Simulation summary

[r2SCAN+SOC] HfZr3S8 [R-3m], holes (remark: The undoped crystal's own electrons and holes change the coefficient by 10 μV/K or more up to 10¹⁸ per cm³ at 900 K, and the second set's often at heavier doping and lower temperature too. Those values hang on the gap, and on giving electrons and holes the same relaxation time. r2SCAN usually makes a gap too narrow. HSE06 gives these bands a gap of 1.60 eV): thermopower at 600 K for a doping level of 1e+18 cm⁻³ = 680 μV K⁻¹, thermopower at 600 K for a doping level of 1e+19 cm⁻³ = 482 μV K⁻¹, thermopower at 600 K for a doping level of 1e+20 cm⁻³ = 285 μV K⁻¹, thermopower at 600 K for a doping level of 1e+21 cm⁻³ = 110 μV K⁻¹
[r2SCAN+U] Ba3Fe2RhO9 [P63mc], 600 K: Λ_median of heat-carrying phonons = 13 nm, median group velocity vg of the heat carriers = 2.7 km/s, median lifetime of heat-carrying phonons = 3.6 ps
[r2SCAN+rVV10 and r2SCAN] In3AsSe3 [Cm]: C11 = 63.5 GPa, C12 = 12.4 GPa, C13 = 17.6 GPa, C22 = 74.1 GPa, C23 = 23.3 GPa, C33 = 57.3 GPa
[r2SCAN+U] K3U2ZrO9 [P3m1]: rms displacement of O along c at 298 K = 0.107 Å, u_rms,⊥c(O, 298 K) = 0.108 Å
[r2SCAN meta-GGA] NdGa2Al2 [I4/mmm] (remark: without LO-TO splitting): maximum zone-center phonon frequency (no LO-TO splitting) = 288 cm^-1
[HSE06+SOC] AgZnAlF6 [P-31c], CB electrons: thermopower at 900 K for a doping level of 1e+18 cm⁻³ = -558 μV K⁻¹, thermopower at 900 K for a doping level of 1e+19 cm⁻³ = -362 μV K⁻¹, thermopower at 900 K for a doping level of 1e+20 cm⁻³ = -178 μV K⁻¹
[HSE06+SOC] Sr7W4O19 [C2/m], holes (remark: The holes are so heavy that they may hop rather than move in bands, which the calculation assumes): peak thermoelectric power factor per relaxation time at room temperature = 7.0 ×10¹⁰ W/(m K² s), peak thermoelectric power factor per relaxation time at 600 K = 8.4 ×10¹⁰ W/(m K² s), peak thermoelectric power factor per relaxation time at 900 K = 9.0 ×10¹⁰ W/(m K² s)
[r2SCAN+SOC] CsCl-type ScRh (remark: The undoped crystal's own electrons and holes change the coefficient by 10 μV/K or more up to 10²¹ per cm³ at 300 K, up to 10²¹ at 600 K and up to 10²¹ at 900 K, and the second set's often at heavier doping and lower temperature too. Those values, of which some even have their sign reversed, hang on the overlap, and on giving electrons and holes the same relaxation time): intrinsic S at room temperature = -2 μV K⁻¹, intrinsic S at 600 K = -5 μV K⁻¹, intrinsic S at 900 K = -8 μV K⁻¹